Calculated properties

PBEsol run on LaYMn2Co2P4 [C222] (remark: without LO-TO splitting) finished: ω_max(Γ) = 432 cm-1